Within harmonic transition-state theory on optB88-vdW//rev-vdW-DF2, the splitting of surface-bound N<sub>2</sub>H<sub>4</sub> into 2 surface-bound NH<sub>2</sub> fragments on ruthenium(0001) with a pre-existing chlorine coverage of 5.9 atoms per nm² (1.02 nm² cell) (remark: the same calculation in rev-vdW-DF2 missed its lab check on clean surfaces' barriers) is found to have a base-10 logarithm of the forward reaction rate constant in s⁻¹ at 200 °C of 9.3, a base-10 logarithm of the forward reaction rate constant in s⁻¹ at 300 °C of 10.0, a base-10 logarithm of the forward reaction rate constant in s⁻¹ at 400 °C of 10.5 and a base-10 logarithm of the per-site reverse rate constant in s⁻¹ at 300 °C and unit coverages of -0.5. the reaction Ir(C2H4)2(acac)* → Ir(C2H4)2* + acac* on Ir(111) precovered with 15.5 Zn per nm² (1.61 nm² cell, acac: acetylacetonate) was studied in harmonic transition-state theory on rev-vdW-DF2 (remark: this method missed its lab check on clean surfaces' barriers; the barrier may be far too high, as the path may not begin at the reactant's lowest pose; the saddle is mainly another motion than the bond's breaking; may be too fast, as any rise to the separated fragments isn't counted), where its base-10 logarithm of the forward reaction rate constant in s⁻¹ at 200 °C equals 6.2, its base-10 logarithm of the forward reaction rate constant in s⁻¹ at 300 °C equals 7.2, its base-10 logarithm of the forward reaction rate constant in s⁻¹ at 400 °C equals 8.0 and its common logarithm of the reaction probability per molecule striking the surface from the gas at 300 °C equals -4.2. Within harmonic transition-state theory on rev-vdW-DF2, the reaction Mo((CH<sub>3</sub>)<sub>3</sub>CN)2(N(CH<sub>3</sub>)<sub>2</sub>)2* → Mo((CH<sub>3</sub>)<sub>3</sub>CN)(N(CH<sub>3</sub>)<sub>2</sub>)2* + (CH<sub>3</sub>)<sub>3</sub>CN* on Mo(110) precovered with 4.6 CO per nm² (1.75 nm² cell) (remark: this method missed its lab check on clean surfaces' barriers; may be too fast, as any rise to the separated fragments isn't counted) is found to have a base-10 logarithm of the forward reaction rate constant in s⁻¹ at 200 °C of 5.5, a base-10 logarithm of the forward reaction rate constant in s⁻¹ at 300 °C of 6.9 and a base-10 logarithm of the forward reaction rate constant in s⁻¹ at 400 °C of 7.8. the reaction Rh(CH2CHCHCH2)(Cp)* → Rh(CH2CHCCH2)(Cp)* + H* on Rh(111) precovered with 1.9 (Cp) per nm² (1.57 nm² cell) was studied in harmonic transition-state theory on optB88-vdW//rev-vdW-DF2 (remark: the same calculation in rev-vdW-DF2 missed its lab check on clean surfaces' barriers; an adsorbate's ring lies on the surface, and has nearly left its metal; an adsorbed state may be short-lived; DFT didn't follow the whole path; may be too fast, as any rise to the separated fragments isn't counted), where its base-10 logarithm of the forward reaction rate constant in s⁻¹ at 200 °C equals 4.1, its base-10 logarithm of the forward reaction rate constant in s⁻¹ at 300 °C equals 5.5 and its base-10 logarithm of the forward reaction rate constant in s⁻¹ at 400 °C equals 6.5.